SrNi12 [No. 139] / DFT (r2SCAN) / calculated electronic band gap 0.00 eV
Eu2NBr [No. 166] / DFT (r2SCAN) / mass per unit volume 7.35 g/cc / signed distance to the hull of all other phases (positive above) -90 meV per atom / energy of cohesion 4.23 eV/atom / electronic DOS g(E_F) 0.58 per eV per atom
Be2MnF6 [C2] / r2SCAN+U / mass per unit volume 2.73 g/cc / signed distance to the hull of all other phases (positive above) 60 meV per atom
Y5Sn3 [No. 193] / DFT (r2SCAN) / shear modulus 48 GPa / Young's modulus 116 GPa
RaIBr [No. 62] / r2SCAN+rVV10 / mass per unit volume 6.08 g/cc / signed distance to the hull of all other phases (positive above) -46 meV per atom / energy of cohesion 3.87 eV/atom
Pd3Se2S4 [No. 14] / DFT (r2SCAN) / ΔE_f -0.33 eV/atom
VO (vanadium monoxide) [No. 38] / r2SCAN+U+rVV10 / mass per unit volume 5.59 g/cc / signed distance to the hull of all other phases (positive above) 54 meV per atom; vs measured: VO (rock-salt, Fm-3m): density 5.758 g/cm³ (287 K)
MnAuGa [No. 189] / DFT (r2SCAN) / magnetic moment 1.41 μB/atom
Na2BeH4 [Fddd] / hybrid DFT (HSE06) / calculated minimum direct band gap 6.12 eV
Rb2PdCl4 (rubidium tetrachloropalladate) [No. 139] / r2SCAN+rVV10 / mass per unit volume 3.58 g/cc / signed distance to the hull of all other phases (positive above) 21 meV per atom / energy of cohesion 3.27 eV/atom / electronic DOS g(E_F) 0.19 per eV per atom
Fe3Al2Si3O12 [Ia-3d] / r2SCAN+U / ΔE_f -2.71 eV/atom; vs measured: formation enthalpy -5263.6 kJ/mol (almandine, 298.15 K)
Mn2TlAsTe [I4mm], double counting: following, kelvin: 600 / PBEsol+DMFT at 600 K, paramagnetic / DMFT bandgap E_g in the PM phase 0.8 eV / maximum persistent local moment μ_loc (one Cartesian component, paramagnetic DMFT) 4.6 μ_B / largest equal-time local moment along one axis in DMFT 4.64 μ_B
Ba2AsO [No. 87] / r2SCAN+rVV10 / mass per unit volume 5.48 g/cc / signed distance to the hull of all other phases (positive above) 8 meV per atom / energy of cohesion 4.67 eV/atom
Na2MnH2O [No. 36] / DFT (r2SCAN) / current spin polarization along the optimal direction 0.0 % / largest altermagnetic band splitting 0.00 eV / mean altermagnetic spin-splitting energy ⟨ΔE⟩ 0.000 eV / altermagnetic (AM) stabilisation energy ΔE = min(E_non-AM) − min(E_AM) -1.2 meV per magnetic atom
La2CrO2Br4 [No. 11] / r2SCAN+U / mass per unit volume 4.77 g/cc / signed distance to the hull of all other phases (positive above) 53 meV per atom
PdPtBr4 [No. 118], spin-unpolarized / r2SCAN+rVV10 / ΔE_f -0.30 eV/atom
FeSc2CrN4 [C2] / HSE06+D3 / magnetic moment 0.00 μB/atom
Zr2Re3Fe [No. 166] / DFT (r2SCAN) / magnetic moment 0.52 μB/atom
TaMnSb2 [P-3m1] / PBE with spin-orbit coupling in second variation / magnetocrystalline anisotropy constant K (PBE) -5.48 MJ/m³ / GGA-PBE anisotropy energy E_MAE per magnetic atom -2.987 meV / orbital moment at the site with the largest magnetic moment (PBE) 0.095 μ_B
EuSi2O5 [No. 15] / DFT (PBE) / largest local moment 6.65 μ_B / magnetic polarization J 0.93 T / abs(P(E_F)) 83 % / lowest energy among non-FM spin configurations, referenced to FM 0.0 meV per magnetic atom
SrBC2Cl [P1] / DFT (r2SCAN) / incompressibility 53 GPa
ZrGa2-type TiAl2 / DFT (PBE) / ΔE_f -0.43 eV/atom
Na2Fe2MoO5 [No. 2] / r2SCAN+U / magnetic moment 0.00 μB/atom
Sc7Cu2Te2 [No. 44] / DFT (r2SCAN) / mass per unit volume 4.76 g/cc / signed distance to the hull of all other phases (positive above) 16 meV per atom / energy of cohesion 4.28 eV/atom / electronic DOS g(E_F) 0.77 per eV per atom